Simulation summary

Calculations on one impact of a neutral 50 eV Ar atom on bare TiN(100) (incident along the normal, aimed at a point 0.1 Å from the highest Ti atom, on a line that passes 0.10 Å from Ti 0.2 Å below the top and 0.10 Å from N 2.2 Å below the top, slab at 0 K, depths below the host's highest atom, negative above it) with r2SCAN molecular dynamics (remark: one trajectory, not a mean) yield a projectile d$_{NN}$ (t = 0.8 fs) of 4.25 Å, a projectile d$_{NN}$ (t = 5 fs) of 3.60 Å, a projectile d$_{NN}$ (t = 9.2 fs) of 2.95 Å, a projectile d$_{NN}$ (t = 13.4 fs) of 2.30 Å, a projectile d$_{NN}$ (t = 17.7 fs) of 1.67 Å and a projectile d$_{NN}$ (t = 21.9 fs) of 1.33 Å.
With r2SCAN molecular dynamics, we obtain for one impact of a neutral 50 eV Ar atom on α-quartz SiO$_2$(0001) with 9.7 geminal silanols per nm² and an OH-for-F exchange density of 9.7 nm⁻² (normal incidence, impact parameter 1.19 Å to F (1.3 Å above the top) and 1.39 Å to Si (at the top), slab at 0 K, depths below the host's highest atom, negative above it) (remark: one trajectory, not a mean) a projectile d$_{NN}$ (t = 28.3 fs) of 1.96 Å, a projectile d$_{NN}$ (t = 34.3 fs) of 1.68 Å, a projectile d$_{NN}$ (t = 39 fs) of 1.60 Å, a projectile d$_{NN}$ (t = 81.8 fs) of 2.26 Å, a projectile d$_{NN}$ (t = 204.6 fs) of 2.51 Å and a projectile d$_{NN}$ (t = 322.2 fs) of 2.31 Å.
Calculations on one impact of a neutral 75 eV Ar atom on Si(100)-(2×1), with one F on each dimer atom (incident along the normal, aimed at a point 0.1 Å from the middle of the widest gap between the top atoms, on a line that passes 1.89 Å from Si 1.2 Å below the top and 0.15 Å from Si 2.5 Å below the top, slab at 0 K, depths below the host's highest atom, negative above it) with r2SCAN molecular dynamics (remark: one trajectory, not a mean) yield a projectile d$_{NN}$ (t = 21.3 fs) of 1.97 Å, a projectile d$_{NN}$ (t = 25.1 fs) of 1.39 Å, a projectile d$_{NN}$ (t = 26.9 fs) of 1.27 Å, a projectile d$_{NN}$ (t = 87.1 fs) of 2.88 Å, a projectile d$_{NN}$ (t = 211.9 fs) of 2.28 Å and a projectile d$_{NN}$ (t = 336.9 fs) of 3.01 Å.
With r2SCAN molecular dynamics, we obtain for one impact of a neutral 15 eV Ar atom on bare a-InGaZnO$_4$ (normal incidence, aimed at a point 0.1 Å from the middle of the widest gap between the top atoms, trajectory passing 1.13 Å from O 1.8 Å below the top and 1.83 Å from Zn 2.4 Å below the top, slab at 0 K, depth measured down from the host's highest atom, negative above it) (remark: one trajectory, not a mean; a learned potential made the glass) a projectile d$_{NN}$ (t = 1.3 fs) of 3.33 Å, a projectile d$_{NN}$ (t = 8.9 fs) of 2.73 Å, a projectile d$_{NN}$ (t = 16.7 fs) of 2.18 Å, a projectile d$_{NN}$ (t = 25.1 fs) of 1.90 Å, a projectile d$_{NN}$ (t = 34.9 fs) of 2.26 Å and a projectile d$_{NN}$ (t = 46.1 fs) of 2.02 Å.
Calculations on one impact of a neutral 50 eV Xe atom on clean ($\bar{1}$11) surface of monoclinic HfO$_2$ (perpendicular incidence, aimed 0.1 Å off the highest Hf atom, path 1.69 Å from O (at the top) and 0.10 Å from Hf (0.9 Å below the top), substrate at 0 K, depths from the host's highest atom, positive downward, negative above) with r2SCAN molecular dynamics (remark: one trajectory, not a mean) yield a projectile d$_{NN}$ (t = 45.4 fs) of 1.77 Å, a projectile d$_{NN}$ (t = 81.2 fs) of 2.94 Å, a projectile d$_{NN}$ (t = 110.9 fs) of 3.19 Å, a projectile d$_{NN}$ (t = 139.2 fs) of 3.49 Å and a projectile d$_{NN}$ (t = 167.8 fs) of 3.95 Å.
Calculations on one impact of a neutral 25 eV Ar atom on β-phase Si$_3$N$_4$(0001) functionalized with 6.0 OH nm⁻² and 6.0 NH nm⁻² (incident along the surface normal, path 1.51 Å from H at 1.1 Å above the top and 0.44 Å from H at 0.5 Å above the top, substrate at 0 K, depths relative to the highest host atom, positive downward) with r2SCAN molecular dynamics (remark: one trajectory, not a mean) yield a projectile d$_{NN}$ (t = 39.9 fs) of 2.51 Å, a projectile d$_{NN}$ (t = 59.6 fs) of 1.90 Å, a projectile d$_{NN}$ (t = 94 fs) of 2.02 Å, a projectile d$_{NN}$ (t = 122.6 fs) of 2.21 Å, a projectile d$_{NN}$ (t = 149.9 fs) of 2.87 Å and a projectile d$_{NN}$ (t = 177.1 fs) of 3.54 Å.
Calculations on one impact of a neutral 25 eV Ar atom on single free layer of graphene (launched straight down at a 0 K slab, toward a spot 0.1 Å from the middle of the widest space between top atoms, on a line 1.32 Å from one top C and 1.36 Å from a second, depths counted down from the highest host atom, negative values lying above it) with r2SCAN molecular dynamics (remark: one trajectory, not a mean) yield a projectile d$_{NN}$ (t = 1.2 fs) of 3.43 Å, a projectile d$_{NN}$ (t = 7.1 fs) of 2.85 Å, a projectile d$_{NN}$ (t = 13.2 fs) of 2.31 Å, a projectile d$_{NN}$ (t = 20.4 fs) of 1.94 Å, a projectile d$_{NN}$ (t = 22.3 fs) of 1.92 Å and a projectile d$_{NN}$ (t = 48 fs) of 2.95 Å.